PBEsol+D3(BJ) run on ordered GaSe0.5S0.5 (Pm), isolated sheet, 2 ML finished: mean electron effective mass = 0.20 m_e